DFT results

[r2SCAN+rVV10] (001) SnF₄, reaction Sn* + F* + Hhfac(g) → Sn(hfac)* + HF(g) at a top Sn atom (originally bonded to 6 F), cell area 1.65 nm² (remark: not checked against measurements): energy change on ligand uptake = -0.04 eV
[RPBE//r2SCAN+rVV10] (100) LiF, reaction Li* + F* + HI(g) → LiI* + HF(g) at a top Li atom (originally bonded to 5 F), cell area 1.18 nm² (remark: not checked against measurements): energy change on ligand uptake = 0.63 eV
[rev-vdW-DF2//r2SCAN+rVV10] HfF₄(100) with a single HfF₄ unit added, reaction Hf* + F* + HCOOH(g) → Hf(HCOO)* + HF(g) at the added Hf atom (originally bonded to 6 F), cell area 1.52 nm² (remark: not checked against measurements): energy change on ligand uptake = -0.34 eV
[rev-vdW-DF2//r2SCAN+rVV10] amorphous AlOF, reaction AlI2* + F* + HI(g) → AlI3* + HF(g) at a top Al atom (originally bonded to 4 F and 2 O), restructured surface, 1.39 nm² supercell (remark: not checked against measurements; a state may be metastable; one site of one small amorphous model): energy change on ligand uptake = 1.51 eV
[ωB97M-V//r2SCAN+rVV10] (0001) LaF₃, reaction LaI* + F* + SiI4(g) → LaI2* + SiFI3(g) at a top La atom (originally bonded to 9 F), cell area 1.33 nm² (remark: not checked against measurements): energy change on ligand uptake = -0.78 eV
[HSE06-D3(BJ)//r2SCAN+rVV10] (110) ZnF₂, reaction Zn* + F* + Sn(acac)2(g) → Zn(acac)* + SnF(acac)(g) at a top Zn atom (originally bonded to 5 F), cell area 1.65 nm² (remark: not checked against measurements): energy change on ligand uptake = -0.66 eV
[RPBE//r2SCAN+rVV10] fluorinated (010)-oriented beta-phase Ga₂O₃, fluorine areal density 11.6×10¹⁴ cm⁻², reaction Ga* + F* + SiCl4(g) → GaCl* + SiFCl3(g) at a top Ga atom (originally bonded to 3 F and 2 O), cell area 1.37 nm² (remark: not checked against measurements; the surface is metastable, as it has a lower form): energy change on ligand uptake = -0.68 eV
[RPBE//r2SCAN+rVV10] F-terminated wurtzite ZnO(101̄0) with 11.9 F/nm², reaction Zn* + F* + Htfac(g) → Zn(tfac)* + HF(g) (tfac = trifluoroacetylacetonate) at a top Zn atom (originally bonded to 4 F and 1 O), cell area 1.34 nm² (remark: not checked against measurements; the surface is metastable, as it has a lower form): energy change on ligand uptake = 1.03 eV
[rev-vdW-DF2//r2SCAN+rVV10] (0001) surface of fluorinated α-Al₂O₃, 10.2 F atoms/nm², reaction Al(NMe2)2* + F* + Ga(NMe2)3(g) → Al(NMe2)3* + GaF(NMe2)2(g) at a top Al atom (originally bonded to 3 F and 3 O), restructured surface, 1.37 nm² supercell (remark: not checked against measurements; a state may be metastable; the starting site has a lower form; the surface has many rebuilt forms, and lower ones may exist): energy change on ligand uptake = 0.61 eV
[RPBE//r2SCAN+rVV10] surface-fluorinated bixbyite In₂O₃(111) (F coverage: 3.4 atoms/nm²), reaction In(Me2amd)2* + F* + H(Me2amd)(g) → In(Me2amd)3* + HF(g) (Me2amd = N,N'-dimethylacetamidinate) at a top In atom (originally bonded to 3 O and 3 F), cell area 1.78 nm² (remark: not checked against measurements; a state may be metastable): energy change on ligand uptake = 2.03 eV
[HSE06-D3(BJ)//r2SCAN+rVV10] CuCl2(001), reaction Cu(dmae)* + Cl* + Hdmae(g) → Cu(dmae)2* + HCl(g) (dmae = 2-dimethylaminoethoxide) at a top Cu atom (originally bonded to 4 Cl), 1.67 nm² cell (remark: not checked against measurements; a ligand is more a radical than an anion; a lower magnetic state may exist; a state may be metastable; its electronic state is in doubt): energy change on ligand uptake = 0.92 eV
[r2SCAN+rVV10] MgCl2(10-14), reaction Mg* + Cl* + CH4(g) → Mg(CH3)* + HCl(g) at a top Mg atom (originally bonded to 5 Cl), 1.56 nm² cell (remark: not checked against measurements): energy change on ligand uptake = 2.84 eV